Relaxed structures from a DFT study of interstitial Ti at the Frank partial of vacancy type in Si (Fd-3m)

They can include metastable forms and reference structures, such as a clean host or a free molecule. Learned potentials proposed many of the starting structures, and made any amorphous part.

The defect in the dipole's cell (Si616Ti, charge +2, net moment 0.9 μB), relaxed in r2SCAN:
617
Lattice="21.269 -20.057 -2.2998 19.0102 20.057 1.6686 0 0 15.3992" pbc="T T T"
Si 31.865 -7.072 -0.555
Si 34.037 -6.059 -0.591
Si 34.047 -3.658 -0.615
Si 29.588 -3.156 -0.62
Si 36.28 -2.796 -0.625
Si 22.995 -13.385 -0.359
Si 23.025 -11.034 -0.364
Si 29.713 -10.605 -0.447
Si 25.254 -10.163 -0.395
Si 25.286 -7.804 -0.395
Si 20.735 -7.299 -0.357
Si 27.477 -6.803 -0.437
Si 20.727 -4.993 -0.353
Si 27.504 -4.424 -0.424
Si 22.928 -4.217 -0.364
Si 18.596 -1.138 -0.37
Si 18.436 -17.278 -0.335
Si 20.71 -16.524 -0.345
Si 20.739 -14.174 -0.336
Si 16.182 -13.318 -0.293
Si 16.196 -10.955 -0.287
Si 18.479 -10.34 -0.325
Si 18.495 -8.021 -0.334
Si 14.017 -6.878 -0.289
Si 14.033 -4.544 -0.328
Si 16.34 -4.17 -0.345
Si 22.756 -1.937 -0.297
Si 11.755 -9.705 -0.179
Si 11.725 -7.317 -0.154
Si 24.866 -1.114 -0.229
Si 7.351 -6.036 -0.071
Si 24.844 1.153 -0.13
Si 7.387 -3.624 -0.036
Si 9.658 -2.881 -0.042
Si 2.822 -0.382 0.043
Si 27.123 1.389 0.026
Si 7.311 0.441 0.13
Si 9.547 -0.347 0.244
Si 30.74 0.372 1.065
Si 32.967 -0.432 1.179
Si 30.735 -3.898 1.312
Si 32.912 -2.872 1.305
Si 13.177 -1.367 1.276
Si 39.701 -0.383 1.3
Si 37.452 0.394 1.274
Si 30.721 -6.333 1.365
Si 15.456 -1.14 1.433
Si 30.616 2.916 1.391
Si 32.883 3.662 1.38
Si 32.918 6.083 1.426
Si 26.367 -13.259 1.537
Si 26.394 -10.883 1.524
Si 28.575 -9.886 1.482
Si 28.613 -7.497 1.475
Si 24.121 -7.142 1.537
Si 26.308 -3.865 1.525
Si 15.436 1.126 1.529
Si 28.544 7.371 1.518
Si 28.514 9.759 1.537
Si 21.858 -17.288 1.577
Si 24.117 -16.489 1.57
Si 17.315 -14.124 1.622
Si 24.138 -14.127 1.562
Si 19.593 -13.424 1.593
Si 19.62 -11.084 1.594
Si 21.874 -10.318 1.566
Si 15.106 -10.094 1.646
Si 21.894 -7.986 1.563
Si 15.103 -7.749 1.63
Si 17.394 -7.243 1.594
Si 17.415 -4.944 1.581
Si 24.119 -4.815 1.551
Si 19.634 -4.229 1.574
Si 12.964 -3.654 1.595
Si 19.606 -1.923 1.565
Si 21.749 -1.15 1.623
Si 17.546 1.947 1.603
Si 26.257 6.911 1.626
Si 24.075 10.986 1.626
Si 24.09 13.348 1.631
Si 12.831 -10.642 1.726
Si 26.064 -1.577 1.704
Si 21.701 1.151 1.676
Si 17.359 4.225 1.68
Si 23.942 4.189 1.666
Si 12.774 4.412 1.739
Si 26.244 4.576 1.662
Si 19.557 5.005 1.672
Si 19.545 7.311 1.679
Si 14.992 7.797 1.716
Si 21.781 8.042 1.663
Si 15.026 10.155 1.718
Si 21.796 10.36 1.655
Si 17.251 11.037 1.687
Si 17.282 13.39 1.684
Si 19.535 14.184 1.665
Si 19.565 16.534 1.671
Si 21.836 17.292 1.663
Si 8.408 -6.983 1.833
Si 10.655 -6.363 1.796
Si 10.659 -3.944 1.841
Si 23.844 1.917 1.775
Si 12.803 6.789 1.754
Si 10.566 10.582 1.769
Si 3.975 -3.549 1.914
Si 6.244 -2.795 1.904
Si 3.992 2.801 1.944
Si 10.691 3.142 1.932
Si 6.228 3.659 1.935
Si 6.237 6.052 1.91
Si 8.417 7.049 1.877
Si 6.196 -0.385 2.031
Si 27.681 0.126 2.005
Si 3.958 0.409 1.98
Si 10.566 0.68 2.224
Si 29.717 -0.684 2.919
Si 12.607 -0.118 3.144
Si 34.083 0.401 3.131
Si 34.051 -3.663 3.231
Si 29.589 -3.156 3.229
Si 36.282 -2.795 3.225
Si 36.318 -0.401 3.185
Si 31.867 -7.075 3.282
Si 34.038 -6.06 3.257
Si 34.028 2.816 3.282
Si 36.297 3.568 3.265
Si 29.713 -10.606 3.399
Si 27.477 -6.803 3.411
Si 27.506 -4.424 3.424
Si 16.452 -1.901 3.379
Si 14.227 1.58 3.449
Si 29.616 3.977 3.366
Si 29.617 6.402 3.411
Si 31.862 7.024 3.368
Si 18.435 -17.28 3.513
Si 20.709 -16.524 3.505
Si 20.737 -14.174 3.513
Si 22.994 -13.386 3.49
Si 23.025 -11.034 3.485
Si 18.477 -10.343 3.524
Si 25.254 -10.164 3.454
Si 18.493 -8.024 3.515
Si 25.286 -7.805 3.453
Si 20.733 -7.302 3.492
Si 20.724 -4.995 3.496
Si 14.033 -4.545 3.522
Si 16.339 -4.171 3.506
Si 22.925 -4.22 3.484
Si 18.597 -1.138 3.482
Si 18.549 1.162 3.534
Si 25.167 10.123 3.542
Si 27.438 10.688 3.474
Si 16.179 -13.323 3.555
Si 16.194 -10.959 3.562
Si 14.017 -6.879 3.56
Si 22.746 -1.941 3.554
Si 24.854 -1.118 3.623
Si 20.692 1.936 3.595
Si 27.313 3.675 3.585
Si 13.976 3.865 3.64
Si 20.651 4.242 3.594
Si 16.164 4.815 3.615
Si 22.867 4.963 3.591
Si 16.161 7.141 3.633
Si 22.884 7.262 3.583
Si 25.171 7.778 3.555
Si 18.384 7.993 3.608
Si 18.402 10.325 3.608
Si 13.882 10.876 3.644
Si 20.653 11.099 3.584
Si 13.911 13.255 3.631
Si 20.681 13.438 3.585
Si 16.135 14.131 3.609
Si 22.956 14.145 3.563
Si 16.157 16.495 3.601
Si 18.413 17.297 3.595
Si 11.756 -9.71 3.668
Si 11.726 -7.321 3.695
Si 24.833 1.148 3.722
Si 11.667 7.479 3.69
Si 11.707 9.866 3.684
Si 7.353 -6.043 3.772
Si 7.388 -3.628 3.811
Si 9.659 -2.883 3.806
Si 9.559 6.317 3.8
Si 2.819 -0.381 3.891
Si 0.571 0.392 3.865
Si 27.111 1.381 3.871
Si 7.364 2.875 3.863
Si 9.547 3.888 3.85
Si 7.312 0.442 3.98
Si 9.548 -0.348 4.093
Si 30.73 0.344 4.901
Si 32.964 -0.448 5.02
Si 30.743 -3.935 5.145
Si 13.177 -1.366 5.126
Si 39.706 -0.384 5.149
Si 37.46 0.393 5.119
Si 30.727 -6.355 5.205
Si 32.911 -2.888 5.153
Si 32.88 3.65 5.226
Si 28.575 -9.892 5.33
Si 28.612 -7.505 5.322
Si 15.456 -1.14 5.284
Si 30.614 2.898 5.25
Si 32.915 6.074 5.276
Si 28.544 7.378 5.349
Si 21.861 -17.29 5.424
Si 24.119 -16.49 5.419
Si 24.138 -14.128 5.411
Si 19.589 -13.426 5.443
Si 26.367 -13.261 5.386
Si 19.618 -11.086 5.443
Si 26.393 -10.886 5.373
Si 21.873 -10.32 5.415
Si 21.892 -7.988 5.412
Si 17.395 -7.242 5.444
Si 24.119 -7.145 5.385
Si 17.416 -4.943 5.432
Si 24.116 -4.817 5.399
Si 19.636 -4.229 5.425
Si 26.305 -3.87 5.371
Si 12.964 -3.653 5.445
Si 19.607 -1.923 5.418
Si 15.434 1.127 5.381
Si 28.513 9.762 5.379
Si 17.309 -14.126 5.472
Si 15.107 -10.091 5.495
Si 15.104 -7.746 5.48
Si 21.75 -1.15 5.478
Si 21.704 1.151 5.53
Si 17.543 1.947 5.455
Si 17.359 4.225 5.531
Si 23.944 4.188 5.516
Si 26.247 4.573 5.507
Si 19.558 5.005 5.522
Si 26.259 6.909 5.474
Si 19.546 7.312 5.528
Si 21.783 8.041 5.51
Si 21.797 10.36 5.503
Si 17.25 11.038 5.536
Si 24.077 10.985 5.472
Si 24.091 13.346 5.479
Si 17.281 13.39 5.531
Si 19.534 14.185 5.513
Si 19.563 16.535 5.518
Si 21.835 17.293 5.512
Si 12.833 -10.638 5.577
Si 10.655 -6.362 5.643
Si 26.055 -1.583 5.553
Si 23.848 1.916 5.632
Si 12.774 4.412 5.589
Si 12.803 6.79 5.604
Si 14.991 7.799 5.563
Si 15.025 10.158 5.563
Si 10.567 10.58 5.611
Si 8.408 -6.981 5.681
Si 10.659 -3.944 5.69
Si 8.417 7.049 5.725
Si 3.975 -3.55 5.761
Si 6.244 -2.798 5.752
Si 27.673 0.121 5.849
Si 3.957 0.408 5.827
Si 3.993 2.8 5.793
Si 10.691 3.142 5.782
Si 6.228 3.659 5.784
Si 6.238 6.052 5.759
Si 6.195 -0.387 5.878
Si 10.565 0.68 6.074
Si 29.689 -0.808 6.687
Si 36.321 -0.408 7.023
Si 12.605 -0.118 6.995
Si 34.083 0.385 6.969
Si 31.861 -7.075 7.137
Si 34.04 -6.077 7.104
Si 34.06 -3.686 7.07
Si 29.578 -3.228 7.055
Si 36.285 -2.802 7.072
Si 34.016 2.806 7.136
Si 36.289 3.564 7.113
Si 29.712 -10.607 7.25
Si 16.452 -1.899 7.23
Si 29.603 4.031 7.194
Si 31.861 7.026 7.216
Si 18.443 -17.286 7.348
Si 22.993 -13.388 7.34
Si 23.022 -11.038 7.335
Si 25.251 -10.17 7.304
Si 25.28 -7.814 7.302
Si 20.736 -7.299 7.342
Si 27.471 -6.823 7.26
Si 20.728 -4.992 7.347
Si 27.492 -4.453 7.269
Si 22.929 -4.217 7.335
Si 18.596 -1.137 7.334
Si 14.225 1.581 7.3
Si 29.606 6.439 7.251
Si 27.438 10.692 7.319
Si 20.715 -16.525 7.353
Si 20.736 -14.176 7.361
Si 16.183 -13.31 7.407
Si 16.198 -10.947 7.414
Si 18.481 -10.338 7.374
Si 18.496 -8.019 7.365
Si 14.018 -6.876 7.41
Si 14.034 -4.542 7.372
Si 16.341 -4.169 7.356
Si 22.755 -1.937 7.407
Si 18.549 1.163 7.385
Si 20.692 1.937 7.446
Si 27.309 3.685 7.441
Si 20.651 4.243 7.443
Si 22.868 4.966 7.439
Si 22.884 7.264 7.432
Si 25.171 7.781 7.402
Si 25.167 10.126 7.39
Si 20.654 11.099 7.433
Si 20.681 13.438 7.433
Si 22.956 14.144 7.411
Si 16.159 16.492 7.447
Si 18.414 17.296 7.444
Si 11.756 -9.701 7.516
Si 11.726 -7.314 7.544
Si 24.864 -1.116 7.481
Si 13.976 3.866 7.49
Si 16.164 4.817 7.464
Si 16.159 7.144 7.481
Si 11.666 7.482 7.54
Si 18.384 7.994 7.457
Si 11.704 9.87 7.533
Si 18.402 10.326 7.457
Si 13.882 10.872 7.492
Si 13.912 13.247 7.477
Si 16.136 14.128 7.458
Si 7.353 -6.042 7.622
Si 24.856 1.151 7.573
Si 9.558 6.317 7.649
Si 7.388 -3.628 7.66
Si 9.658 -2.882 7.656
Si 2.823 -0.383 7.741
Si 0.576 0.391 7.712
Si 27.141 1.384 7.721
Si 7.364 2.874 7.713
Si 9.546 3.889 7.7
Si 7.31 0.441 7.829
Si 9.547 -0.348 7.943
Si 30.734 0.026 8.654
Si 33.041 -0.582 8.846
Si 30.726 -3.93 9.01
Si 32.935 -2.965 9.016
Si 13.176 -1.366 8.976
Si 39.714 -0.387 8.997
Si 37.469 0.389 8.952
Si 30.715 -6.354 9.065
Si 15.455 -1.139 9.134
Si 32.882 3.696 9.074
Si 32.914 6.117 9.148
Si 26.366 -13.262 9.236
Si 26.392 -10.888 9.224
Si 28.573 -9.896 9.182
Si 28.608 -7.511 9.175
Si 24.12 -7.145 9.236
Si 24.121 -4.817 9.25
Si 26.312 -3.871 9.222
Si 15.433 1.127 9.231
Si 30.516 3.187 9.187
Si 28.538 7.398 9.206
Si 28.511 9.776 9.229
Si 21.861 -17.29 9.276
Si 24.119 -16.491 9.269
Si 17.304 -14.129 9.321
Si 24.138 -14.129 9.261
Si 19.589 -13.432 9.293
Si 19.615 -11.089 9.294
Si 21.872 -10.323 9.265
Si 15.113 -10.078 9.347
Si 21.892 -7.989 9.263
Si 15.109 -7.736 9.331
Si 17.4 -7.236 9.294
Si 17.42 -4.938 9.281
Si 19.639 -4.225 9.275
Si 12.964 -3.653 9.295
Si 19.61 -1.919 9.267
Si 21.754 -1.147 9.328
Si 17.541 1.948 9.305
Si 26.256 6.921 9.326
Si 24.077 10.986 9.322
Si 24.091 13.347 9.329
Si 12.838 -10.61 9.428
Si 26.083 -1.58 9.402
Si 21.711 1.154 9.378
Si 17.359 4.227 9.38
Si 23.943 4.194 9.366
Si 12.773 4.414 9.439
Si 26.244 4.586 9.359
Si 19.558 5.006 9.371
Si 19.546 7.313 9.378
Si 14.991 7.8 9.414
Si 21.783 8.042 9.359
Si 15.024 10.159 9.414
Si 21.797 10.361 9.353
Si 17.25 11.038 9.386
Si 17.281 13.39 9.38
Si 19.535 14.184 9.363
Si 19.565 16.534 9.366
Si 21.836 17.291 9.361
Si 8.407 -6.979 9.532
Si 10.655 -6.36 9.494
Si 10.659 -3.943 9.54
Si 23.856 1.921 9.476
Si 12.802 6.792 9.453
Si 10.565 10.58 9.464
Si 3.975 -3.55 9.612
Si 6.245 -2.798 9.602
Si 3.993 2.8 9.643
Si 10.691 3.143 9.632
Si 6.229 3.659 9.634
Si 6.237 6.051 9.609
Si 8.417 7.048 9.575
Si 6.196 -0.387 9.729
Si 27.719 0.118 9.684
Si 3.958 0.408 9.678
Si 10.564 0.68 9.924
Ti 31.79 1.397 10.402
Si 29.715 -0.785 10.598
Si 12.604 -0.117 10.845
Si 34.132 0.293 10.824
Si 34.062 -3.697 10.95
Si 29.58 -3.221 10.947
Si 36.289 -2.81 10.927
Si 36.382 -0.413 10.884
Si 31.86 -7.075 10.991
Si 34.043 -6.086 10.97
Si 34.021 2.854 11
Si 36.317 3.551 10.956
Si 29.712 -10.607 11.102
Si 27.471 -6.821 11.112
Si 27.491 -4.448 11.127
Si 16.453 -1.898 11.079
Si 29.582 4.186 11.123
Si 31.854 7.066 11.084
Si 18.439 -17.281 11.221
Si 20.713 -16.523 11.203
Si 20.738 -14.174 11.213
Si 22.994 -13.387 11.19
Si 23.022 -11.037 11.185
Si 18.482 -10.337 11.225
Si 25.251 -10.169 11.154
Si 18.498 -8.018 11.215
Si 25.281 -7.813 11.154
Si 20.738 -7.297 11.193
Si 20.731 -4.989 11.196
Si 14.035 -4.54 11.222
Si 16.342 -4.168 11.205
Si 22.933 -4.212 11.185
Si 18.597 -1.136 11.182
Si 18.551 1.165 11.232
Si 14.224 1.582 11.15
Si 29.583 6.547 11.163
Si 25.166 10.129 11.242
Si 27.436 10.695 11.176
Si 16.186 -13.312 11.258
Si 16.2 -10.948 11.262
Si 14.019 -6.872 11.261
Si 22.765 -1.931 11.253
Si 24.876 -1.107 11.32
Si 20.694 1.938 11.293
Si 27.31 3.707 11.291
Si 13.975 3.867 11.34
Si 20.651 4.244 11.293
Si 16.163 4.818 11.314
Si 22.866 4.967 11.29
Si 16.159 7.144 11.331
Si 22.882 7.266 11.282
Si 25.168 7.786 11.255
Si 18.384 7.994 11.307
Si 18.402 10.326 11.307
Si 13.882 10.873 11.345
Si 20.654 11.099 11.283
Si 13.911 13.249 11.332
Si 20.681 13.438 11.284
Si 16.136 14.126 11.309
Si 22.956 14.144 11.262
Si 16.161 16.49 11.297
Si 18.417 17.293 11.294
Si 11.754 -9.693 11.373
Si 11.727 -7.309 11.396
Si 24.873 1.162 11.413
Si 11.666 7.482 11.39
Si 11.704 9.871 11.385
Si 7.353 -6.042 11.475
Si 7.388 -3.628 11.511
Si 9.658 -2.882 11.506
Si 9.558 6.318 11.5
Si 2.821 -0.382 11.591
Si 0.573 0.391 11.565
Si 27.163 1.396 11.554
Si 7.364 2.875 11.563
Si 9.546 3.889 11.55
Si 7.311 0.441 11.679
Si 9.547 -0.348 11.793
Si 30.696 0.396 12.606
Si 32.963 -0.455 12.729
Si 32.9 -2.899 12.848
Si 13.177 -1.365 12.826
Si 37.47 0.394 12.84
Si 30.722 -6.353 12.922
Si 30.732 -3.932 12.874
Si 39.714 -0.387 12.854
Si 30.591 3.002 12.948
Si 32.878 3.697 12.948
Si 28.575 -9.892 13.033
Si 28.609 -7.505 13.027
Si 15.455 -1.139 12.983
Si 32.916 6.117 12.982
Si 21.859 -17.289 13.127
Si 24.118 -16.49 13.118
Si 24.138 -14.128 13.112
Si 19.594 -13.422 13.143
Si 26.367 -13.26 13.087
Si 19.621 -11.083 13.144
Si 26.393 -10.886 13.074
Si 21.876 -10.317 13.115
Si 21.895 -7.985 13.113
Si 17.397 -7.24 13.143
Si 24.122 -7.141 13.086
Si 17.418 -4.941 13.131
Si 24.12 -4.813 13.101
Si 19.638 -4.227 13.124
Si 26.308 -3.864 13.075
Si 12.964 -3.652 13.145
Si 19.611 -1.92 13.114
Si 15.434 1.127 13.079
Si 28.522 7.439 13.099
Si 28.503 9.804 13.105
Si 17.316 -14.119 13.173
Si 15.108 -10.088 13.196
Si 15.106 -7.744 13.18
Si 21.755 -1.148 13.173
Si 21.715 1.153 13.222
Si 17.543 1.948 13.153
Si 17.359 4.227 13.229
Si 23.938 4.195 13.218
Si 26.238 4.587 13.211
Si 19.557 5.006 13.221
Si 26.25 6.923 13.18
Si 19.545 7.313 13.228
Si 21.782 8.043 13.211
Si 21.796 10.361 13.204
Si 17.25 11.037 13.236
Si 24.076 10.987 13.174
Si 24.09 13.348 13.18
Si 17.281 13.389 13.232
Si 19.535 14.183 13.213
Si 19.565 16.533 13.218
Si 21.836 17.291 13.212
Si 12.832 -10.627 13.277
Si 10.654 -6.358 13.347
Si 26.079 -1.572 13.251
Si 23.862 1.92 13.318
Si 12.774 4.414 13.289
Si 12.802 6.792 13.304
Si 14.991 7.8 13.264
Si 15.024 10.159 13.265
Si 10.564 10.58 13.316
Si 8.405 -6.971 13.391
Si 10.659 -3.942 13.391
Si 8.417 7.048 13.426
Si 3.975 -3.55 13.463
Si 6.244 -2.797 13.453
Si 27.688 0.145 13.546
Si 3.957 0.408 13.529
Si 3.993 2.8 13.494
Si 10.691 3.143 13.482
Si 6.228 3.659 13.485
Si 6.237 6.051 13.459
Si 6.195 -0.386 13.579
Si 10.565 0.68 13.774
Si 29.715 -0.671 14.486
Si 36.313 -0.402 14.736
Si 12.606 -0.117 14.695
Si 34.078 0.41 14.678
Si 34.027 2.825 14.835
Si 36.298 3.573 14.817
Si 16.452 -1.9 14.927
Si 29.604 4.017 14.935
Si 31.861 7.043 14.927
Si 14.226 1.581 15
Si 29.612 6.437 14.967
Si 27.432 10.707 15.041
Si 18.552 1.163 15.079
Si 20.696 1.937 15.139
Si 27.305 3.686 15.134
Si 20.649 4.243 15.143
Si 22.864 4.966 15.143
Si 22.88 7.265 15.135
Si 25.166 7.784 15.109
Si 25.164 10.129 15.094
Si 20.654 11.099 15.134
Si 20.681 13.438 15.135
Si 22.956 14.145 15.113
Si 18.417 17.294 15.147
Si 13.976 3.866 15.19
Si 16.164 4.817 15.164
Si 16.16 7.143 15.182
Si 11.666 7.481 15.241
Si 18.384 7.994 15.158
Si 11.704 9.87 15.236
Si 18.402 10.326 15.157
Si 13.884 10.868 15.199
Si 13.915 13.242 15.191
Si 16.137 14.126 15.161
Si 16.162 16.491 15.156
Si 0.575 0.392 15.419
Si 7.364 2.875 15.413
Si 9.546 3.889 15.4
Si 9.558 6.317 15.35
